DFT results

| Crystal | Symmetry | Case | Theory | Remark | Ionization energy [eV] |
|---|---|---|---|---|---|
| Gd2Ge2O7 (001) surface | P41212, tetragonal | - | r2SCAN meta-GGA | - | 5.86 |
| strontium bismuth gallium sulfide (Sr2BiGaS5) | Pnma, orthorhombic | (011) facet | r2SCAN+rVV10 | - | 5.16 |
| Ba2RhHO2 (110) surface | Immm, orthorhombic | - | r2SCAN meta-GGA | - | 2.87 |
| LiVO3·H2O (001) surface | P21/m, monoclinic | - | r2SCAN+rVV10 | - | 7.01 |
| sodium copper oxide (NaCuO2) | P21/c, monoclinic | (100) facet | r2SCAN+U+rVV10 | - | 6.02 |
| strontium gallium nitride (Sr3GaN3) | P21/c, monoclinic | (100) facet | r2SCAN+rVV10 | - | 2.14 |
| PbIn16Se7S16 (10-1) surface | C2, monoclinic | - | r2SCAN meta-GGA | - | 5.65 |
| protactinium vanadium oxide (PaVO5) | Pbcm, orthorhombic | (031) facet | r2SCAN meta-GGA | - | 7.14 |
| ThZr4Ti2TcSe16 (001) surface | C2/m, monoclinic | - | r2SCAN+rVV10 | - | 5.94 |
| tin niobium oxide (Sn2Nb2O7) | P-1, triclinic | (100) facet | r2SCAN+rVV10 | - | 5.60 |
| TiSi2P4 (0001) surface | R3m, rhombohedral | - | r2SCAN meta-GGA | - | 5.90 |
| LaSb3S6 (001) surface | P21/m, monoclinic | - | r2SCAN+rVV10 | - | 6.18 |
| La2MoO6 | I41/acd | (116) surface | r2SCAN meta-GGA | - | 6.33 |
| GdAlO3 perovskite | Pnma | (112) surface | r2SCAN meta-GGA | - | 6.63 |
| AlGeTe | R-3m | (0001) surface | r2SCAN+rVV10 | - | 5.02 |
| Ti3B8O6N8 (0001) surface | P-3, trigonal | - | r2SCAN meta-GGA | - | 6.10 |
| Ca2AuSb | Fm-3m | (111) surface | r2SCAN meta-GGA | - | 3.14 |
| Fr3WAsSe3 (010) surface | Pnma, orthorhombic | - | r2SCAN meta-GGA | - | 3.37 |
| Na4TiTeSe3 (10-1) surface | P21, monoclinic | - | r2SCAN+rVV10 | - | 4.73 |
| Cu2CdSiSe4 (001) surface | I-42m, tetragonal | - | r2SCAN meta-GGA | - | 4.96 |
| zircon GdVO4 (100) surface | - | - | r2SCAN meta-GGA | - | 7.52 |
| LiTaTeO6 (110) surface | P42nm, tetragonal | - | r2SCAN meta-GGA | - | 7.87 |
| strontium copper protactinium oxide (Sr2CuPaO6) | P21/c, monoclinic | (11-2) facet | r2SCAN meta-GGA | - | 5.50 |
| osmium gallium germanide (Os3Ga2Ge3) | P-4n2, tetragonal | (001) facet | r2SCAN meta-GGA | - | 4.73 |
| K2Mg7Sn2As8 | P-4m2 | (001) surface | r2SCAN+rVV10 | - | 1.79 |
| magnesium gallium nitride (Mg3Ga3N5) | R-3m, rhombohedral | (0001) facet | r2SCAN meta-GGA | - | 3.62 |
| chopinite Mg3(PO4)2 | P21/c | (100) surface | r2SCAN meta-GGA | - | 8.28 |
| tetragonal NbO(PO4) | - | (001) facet | r2SCAN+rVV10 | - | 9.20 |
| ordered HgSe0.25S0.75 (110) surface | Pmn21, orthorhombic | - | r2SCAN+rVV10 | - | 5.66 |
| chrysoberyl (BeAl2O4) | - | (100) facet | r2SCAN+U | - | 6.10 |
| praseodymium scandium gallium oxide (Pr2ScGaO6) | P21/c, monoclinic | (112) facet | r2SCAN meta-GGA | 4f levels left out | 6.25 |
| barium copper thorium sulfide (BaCu2ThS4) | C2/m, monoclinic | (001) facet | r2SCAN meta-GGA | - | 2.54 |